Compound & System & Theory & Remark & E$_{des}$ of the gaseous product [eV] \\
\hline
amorphous SiO$_{2}$ surface with a coverage of 4.1 OH/nm² & etch step (*O)3Si(OH) + H2O(g) + H2O(g) → (*O)2Si(OH)2 + *OH + H2O(g) (H2O breaking the Si-O back bond, with a second H2O as the proton's relay), reacting Si initially has O nearest neighbors at 1.60, 1.63, 1.64 and 1.64 Å and loses its bond to the one at 1.64 Å, 1.45 nm² cell & HSE06-D3(BJ)//r2SCAN+rVV10 with a CCSD(T) cluster correction & not checked against measurements; a better way to the gas may need less; one patch of a glass that a learned potential made; one site of one small amorphous model; the surface is metastable, as it has a lower form & 0.35 \\